DFT results

SrAg2Si2 (space group P4/nmm) | DFT (r2SCAN) | interband ε2 at 0.5 eV 58 | interband ε2 at 0.75 eV 29 | interband ε2 at 1 eV 23 | interband ε2 at 1.25 eV 20 | interband ε2 at 1.5 eV 16 | interband ε2 at 2 eV 7.0
Pt3Pb2Se2 (space group Cmcm) | DFT (r2SCAN) | interband ε2 at 0.5 eV 26 | interband ε2 at 0.75 eV 27 | interband ε2 at 1 eV 19 | interband ε2 at 1.25 eV 19 | interband ε2 at 1.5 eV 19 | interband ε2 at 2 eV 19